First-principles data

orthorhombic Ni<sub>5</sub>PbSc<sub>12</sub> [Immm, No. 71] by DFT (r2SCAN) (remark: the magnetic order is undecided) → largest atomic magnetic moment 0.22 μ_B, μ<sub>0M</sub> 0.03 T, Fermi-level spin polarization magnitude 14 %
monoclinic Pd<sub>7</sub>Ti<sub>3</sub> [C2/m, No. 12] by DFT (r2SCAN) (remark: the magnetic order is undecided) → largest atomic magnetic moment 0.34 μ_B, μ<sub>0M</sub> 0.00 T, Fermi-level spin polarization magnitude 0.00 %, ferromagnetic stabilization energy relative to the lowest competing magnetic order 0.0 meV per magnetic atom